{"compound": "ordered Sn₀.₂₅Si₀.₇₅O₂", "space_group": "#12", "method": "LDA", "hole mass (harmonic mean over directions) [m_e]": 1.428}
{"compound": "RuCoNi2", "space_group": "F-43m", "method": "r²SCAN", "remark": "doubtful: it includes the strain energy of another functional's geometry", "formation energy [eV per atom]": 0.1}
{"compound": "ordered Mg₀.₅Hg₀.₅Cl₂", "space_group": "#115", "method": "PBEsol+D3(BJ)", "remark": "doubtful: it includes the strain energy of another functional's geometry", "formation energy [eV per atom]": -1.3}
{"compound": "C₂GePb₃", "space_group": "#156", "system": "at 2 GPa", "method": "WC", "density of states within about 0.4 eV of the Fermi level [states/eV per atom]": 0.242}
{"compound": "Ba-La-Pb compound Ba₃LaPb₂", "space_group": "#71", "method": "GGA-PBE", "density of states within about 0.2 eV of the Fermi level [states/eV per atom]": 0.990}
{"compound": "AuCuSn2", "space_group": "P3m1", "method": "PET-OMat-S (machine-learned potential)", "remark": "without LO-TO splitting", "highest zone-center phonon [cm⁻¹]": 219}
{"compound": "Pd-Au-Cu compound PdAu₂Cu", "space_group": "#156", "system": "at 8 GPa", "method": "GGA-PBE", "volume [Å³ per atom]": 15}
{"compound": "Sn2Ge3SiN8", "space_group": "Cm", "system": "-1.2% uniaxial strain along [001]", "method": "PW91", "hole mass (harmonic mean over directions) [m_e]": 0.863}